Calculated properties

r2SCAN+rVV10 predicts that the orthorhombic NiHfAs2 (001) surface (Pnma, No. 62) (6.5 Å slab) has an E_vac − EF of 5.03 eV.
r²SCAN predicts that the tetragonal CaRuRhC2 (100) surface (I-4m2, No. 119) (14.8 Å slab) has an E_vac − EF of 4.69 eV.